Calculated properties

| Formula | Symmetry | Theory | Remark | Calculated band gap E_g [eV] |
|---|---|---|---|---|
| hexagonal CuPbTm | #186 | HSE06 | 4f levels left out | 0.0 |